DFT results

PET-OMat-S (machine-learned potential) gives ZnSiPAs (space group Cc) an energy of formation of -0.26 eV per atom.

DFT-PBEsol gives TiW2 (space group Fmmm) an energy of formation of -0.03 eV per atom.

PET-OMat-S (machine-learned potential) predicts that hexagonal Pd2Si has an energy of formation of -0.69 eV per atom. As measured, it has a formation enthalpy of -240 kJ/mol (298 K).

DFT (LDA) gives CsRbBa2I6 (space group Pmn21) (remark: doubtful: it includes the strain energy of another functional's geometry) an energy of formation of -2.02 eV per atom.

DFT-PBEsol predicts that ordered In0.5Ga0.5Sb (space group Cm) has an energy of formation of 0.00 eV per atom.

SevenNet-0 (machine-learned potential) predicts that BaSr2Ti3O9 (space group P-3m1) has an energy of formation of -3.16 eV per atom.

DFT (LDA) predicts that In4AlGa3N8 (space group Pm) has an energy of formation of -0.69 eV per atom.

DFT-PBEsol predicts that ThCr2Si2-type SrCo2P2 has an energy of formation of -0.89 eV per atom.

MACE-MPA-0 (machine-learned potential) predicts that LiAg2 (space group P2/m) has an energy of formation of -0.16 eV per atom.

PBE+D3 predicts that α-quartz GeO2 (remark: doubtful: it includes the strain energy of another functional's geometry) has an energy of formation of -1.61 eV per atom. When it is measured, the formation enthalpy is -131.7 kcal/mol (quartz type).

PET-OMat-S (machine-learned potential) predicts that Hf2ZrS2Se2Te2 (space group C2) (remark: doubtful: it includes the strain energy of another functional's geometry) has an energy of formation of -1.25 eV per atom.

DFT (LDA) predicts that Al2InGa9Se12 (space group P31m) (remark: doubtful: it includes the strain energy of another functional's geometry) has an energy of formation of -0.55 eV per atom.